Simulation summary

- NbSi7C8 [P-4m2], neutral silicon vacancy (V_Si) (site 3 of 3), 64-atom cell, chemical potentials of the pure elements: HSE (remark: doubtful: it includes the strain energy of another functional's geometry) energy of formation 4.56 eV
- Nb4GaTe6Se2 [Imm2], neutral niobium-on-tellurium antisite (Nb_Te) (site 2 of 3), 26-atom cell, chemical potentials of the pure elements: GGA-PBEsol energy of formation 3.26 eV